Computed values

crystal & symmetry & functional & remark & result \\
\hline
VMnF$_{6}$ & R-3 & optB88-vdW+U+SOC & not the ground state & net magnetic moment μ 0.50 μB/atom \\
V$_{3}$Ni & Pm-3n & DFT-HSE06 & - & ΔE$_{f}$ -0.13 eV per atom \\
Mg$_{3}$Se$_{2}$Te & Imm2 & DFT-PBEsol & - & average volume per atom 28.4 Å³ per atom \\
InGa6P7 & R3m & PBEsol+D3 & - & CBM effective mass 0.20 m₀ \\